6H-BaFeO₃ (space group P6₃/mmc, #194) by sX-LDA -> maximum local spin moment 4.539 Bohr magnetons